[PBEsol] Mg2InSbO6 (space group R3): calculated max. energy gap near EF = 2.325 eV, calculated occupied-unoccupied gap = 2.325 eV